Calculations on a two-dimensional structure of SnZrHf2S8 (No. 6) (number of layers: 2) with rev-vdW-DF2 yield a valence band maximum below the vacuum level of 6.64 eV.
Calculations on PbY3GeSi2 (No. 2) with r²SCAN yield a computed band-gap energy of 0.00 eV.
Calculations on a neutral Cu-on-Zr antisite in Zr3Co2Cu3 (P31m) (24-atom cell) with HISS yield an average DOS within approximately ±0.4 eV of the Fermi level of 0.528 states/eV per atom.
Calculations on the (100) surface plane of SnCuAg2Se4 (No. 121) (8.5 Å slab) with HSE06 (remark: doubtful: it includes the strain energy of another functional's geometry) yield a surface formation energy of 0.47 J m-2.
With r²SCAN, we obtain for the (010) surface plane of Mo8Ti (No. 12) (6.6 Å slab) a surface formation energy of 3.07 J m-2.
With GW (G0W0 from HSE06), we obtain for Bi_Ge in orthorhombic CuGeO3 (No. 51) (Bi doping level: 12.5%) (remark: not the ground state) a computed electronic gap between occupied and empty levels of 2.480 eV.
With r²SCAN, we obtain for Ga_Al in Al2Ti6N (No. 164) (1 of 6 replaced) an energy of substitution of -0.22 eV.
With PBEsol, we obtain for the (10-10) surface of YSeF (P63/mmc) (7.0 Å film) a valence band maximum below the vacuum level of 6.61 eV.
Calculations on the (010) surface plane of Ba2GeNAs (No. 11) (4.2 Å slab) with GW (G0W0 from r2SCAN) yield a computed direct band gap of 2.212 eV.
Calculations on Sn_Bi in Ga2SbBi (No. 115) (1 of 8 replaced) with HSE06 (remark: doubtful: it includes the strain energy of another functional's geometry) yield an energy of substitution of 0.42 eV.
With r²SCAN, we obtain for Sc_Hf in GaPtHf (No. 190) (1 of 12 replaced) an average DOS within approximately ±0.4 eV of the Fermi level of 0.314 states/eV per atom.
Calculations on Au_Cu in SnCu2Te3 (No. 8) (1 of 10 replaced) with MS1 (remark: doubtful: it includes the strain energy of another functional's geometry) yield an energy of substitution of 0.04 eV.